{"formula": "a-SiO2 terminated by OH at an areal density of 4.1 nm⁻²", "case": "band of the symmetric Si-C stretch of CH3 bonded to Si (mixed with the motion of the slab's own bonds; symmetric Si-O stretch of O bonded to two Si; one mode per cell) at the reacting site after the step O-H* + SiMe3(NMe2) → O-SiMe2(NMe2)* + CH4, 1.5 nm² surface cell", "xc": "r²SCAN+rVV10", "remark": "one small patch, and a learned potential made the glass; noisy force constants; the product may have lower forms; less sure, as it couples to atoms that were held", "share of the named motion in the band [%]": 19}